DFT results

DFT-r2SCAN run on L10 GaTi, +1.2% strain applied along the [001] axis finished: min. optical phonon freq. at Γ (imag. as negative) = 197.9 cm⁻¹
DFT-HSE06 run on cubic ordered NaBr0.75Cl0.25 (space group Pm-3m, No. 221), constrained to the Ag4Br3Cl lattice finished: computed Eg (direct) = 5.793 eV